Simulation summary

| Compound | Symmetry | Theory | Least direct gap by evGW0 [eV] |
|---|---|---|---|
| V2Tl4O7 | P-3m1 | evGW0 from r2SCAN | 4.54 |